DFT results

| crystal | symmetry | functional | elastic Debye temperature [K] |
|---|---|---|---|
| trigonal LaLi2NaP2 | P-3m1 | DFT (PBEsol) | 440.9 |